Computed values

An In atom (with a share of the trapped electrons; neighbours O at 2.14, 2.21 and 2.26 Å; nearest metal Ga at 3.13 Å; 1.3 Å from the defect) at an O vacancy (charge 0; the missing O was bonded to 2 In and 1 Zn; nearest metals In at 1.3 Å, In at 2.2 Å, Zn at 2.8 Å, Ga at 3.2 Å and In at 3.5 Å) in a-InGaZnO (In:Ga:Zn = 3:1:1) was studied in HSE06 on r2SCAN geometries (remark: such values missed their lab check, which had only other elements; a learned potential made the glass; includes a lasting rearrangement of the glass; the sign means little, as η is near 1), where its indium-115 quadrupolar coupling C_Q equals -313 MHz and its electric field gradient asymmetry parameter equals 0.87. the fragmentation [NbCl]⁺ → [Nb]⁺ + Cl (gas phase) was studied in ωB97M-V//ωB97X-D3(BJ) (remark: not checked against measurements; an atom's spin-orbit lowering may be too small), where its energy of dissociation at 0 K equals 3.95 eV. Sn substituting for In at the (110) antiphase boundary in InP (space group F4̄3m) (after a lateral shift from the ideal structure, charge state +1) was studied in HSE06 on r2SCAN geometries (remark: not checked against measurements; the reference site may not be converged), where its segregation energy at the site closest to the fault plane (negative = bound) equals -0.331 eV. Within transition-state theory on rev-vdW-DF2//r2SCAN+rVV10, MoO2Cl2 adsorbed on a full inhibitor layer of ethanol (bound by EtOH + OH* → C2H5O* + H2O; 5.4 per nm²) on OH-terminated amorphous Al₂O₃ (7.2 OH nm⁻²) (1.11 nm² supercell, gas pressure 10 Pa) (remark: not checked against measurements; one patch of a glass that a learned potential made; the slab has a lower form; with estimated vibrations) is found to have a log10 of the equilibrium site occupancy (fraction of sites) by the intact molecule at 400 °C, neglecting reactions of -9.3. Within ωB97M-V//PBE0-D3(BJ), the gas-phase reaction Ti(OMe)4(NH3) → Ti(OMe)4 + NH3 (remark: not checked against measurements) is found to have a bond dissociation enthalpy at 298 K of 42.9 kJ/mol, a reaction Gibbs energy, ΔrG, at T = 298 K and p = 1 bar of 2 kJ/mol, a reaction Gibbs energy, ΔrG, at T = 500 K and p = 1 bar of -24 kJ/mol and a reaction Gibbs energy, ΔrG, at T = 700 K and p = 1 bar of -49 kJ/mol. an adlayer of CoCp on Si-terminated CoSi2(111) (in-plane cell area 1.12 nm²) was studied in r2SCAN+rVV10//rev-vdW-DF2 (remark: not checked against measurements), where its mean formation energy per adsorbate at 0.9 per nm², against Co(s), CH₄(g) and H₂(g) equals 4.70 eV, its mean formation energy per adsorbate at 1.8 per nm², against Co(s), CH₄(g) and H₂(g) equals 4.87 eV, its mean formation energy per adsorbate at 2.7 per nm², against Co(s), CH₄(g) and H₂(g) equals 5.01 eV and its mean formation energy per adsorbate at 3.6 per nm², against Co(s), CH₄(g) and H₂(g) equals 5.80 eV. Within HSE06, wurtzite GaN with Fe on 8.33% of the cation sites (stress-free, one quasi-random Ga44Fe4N48 cell) (remark: not checked against measurements) is found to have a k_t² of 1.6 %. One triplet O2 molecule in low-density amorphous SiO₂ (deepest energy well in a single cell, centered 3.14 Å from the closest atom of the undisturbed matrix, with a closest O–O contact of 3.15 Å) was studied in r2SCAN+rVV10 (remark: not checked against measurements; the glass is a bond-switching model; the search can miss sites where the gas takes an electron or reacts), where its insertion energy (from the gas phase, negative when bound) equals -0.25 eV and its zero-point energy correction to the solution energy equals 0.02 eV.